[DFT-HSE06] (11-20)-oriented corundum-type vanadium sesquioxide surface (No. 167), 9.5 Å thick film: largest local spin magnetic moment μ_spin = 1.704 μ_B
[MACE-MPA-0 (machine-learned potential)] Ta6W5Ru (Immm) (remark: without LO-TO splitting): top zone-centre optical mode = 188 cm^-1
[r2SCAN+D4] (010)-oriented Ga3P2As surface (No. 9), 5.8 Å thick film: ionization energy = 5.52 eV
[r2SCAN+rVV10] Pb2CdSe3 (P-3m1), neutral Cd interstitial, 24-atom cell, from the pure elements (remark: doubtful: it includes the strain energy of another functional's geometry): formation enthalpy = 2.20 eV
[DFT-r2SCAN] In4Ga3Sb7 (No. 44), Ti atom occupying an In lattice site (site 1 of 4), 1 in every 8 substituted: net magnetic moment of the simulation cell (spin only) = 1 μ_B, largest local spin magnetic moment μ_spin = 0.944 μ_B
[DFT-HSE06] (10-10)-oriented LaPdIn surface (No. 189), 19.7 Å thick film: DOS near EF (about ±0.2 eV) = 0.637 states/eV per atom
[DFT-PBEsol] Y5TiN6 (No. 12), S atom occupying a N lattice site (site 1 of 2), 1 in every 18 substituted: DOS near EF (about ±0.4 eV) = 0.200 states/eV per atom
[DFT-PBEsol] Cd2SPo (No. 122) (remark: without LO-TO splitting): top zone-centre optical mode = 264 cm^-1
[DFT-HSE06] (010)-oriented Cu2CdGeS3Te surface (No. 8), 15.8 Å thick film: electron affinity = 4.23 eV
[DFT-r2SCAN] Y3SeS2 (No. 164), neutral Se-site vacancy, 24-atom simulation cell: average nearest-neighbor outward relaxation at the defect site = -0.077 Å, greatest distance moved by any host atom = 0.080 Å
[HSEsol] ordered Cs2SeTe0.5S1.5 (No. 1) (remark: doubtful: it includes the strain energy of another functional's geometry): mixing energy relative to Cs2SeS2 and Cs2SeTe2 in the Cmc21 structure = 14.06 meV per atom
[DFT-PBEsol] (10-10)-oriented ordered CaMg1.5Zn0.5 surface (No. 194), 15.9 Å thick film: work function Φ = 3.16 eV